{"formula": "Cd4Zn2Se3S3", "sg": "Pm", "case": "1 + 1 superlattice", "xc": "PET-OMAD-S (machine-learned potential)", "atomic volume [Å^3/atom]": 24.5}
{"formula": "V2TaNbO8", "sg": "P-4m2", "case": "1 + 1 superlattice", "xc": "CHGNet 0.3.0 (machine-learned potential)", "isotropic shear modulus μ (Hill approximation) [GPa]": 18.67, "VRH-averaged elastic modulus E [GPa]": 53.50, "Poisson's ratio from the Hill-averaged bulk and shear moduli": 0.433}
{"formula": "hexagonal LaCeBr₆", "sg": "P6̄", "xc": "WC", "largest local magnetic moment (spin contribution) [μB]": 0.999}
{"formula": "tetragonal AlCdC₂Ni₆", "sg": "P4/mmm", "case": "superlattice with 1/1 periodicity", "xc": "LAK", "D(E) averaged from about 0.4 eV below to about 0.4 eV above E_F [states/eV per atom]": 0.510}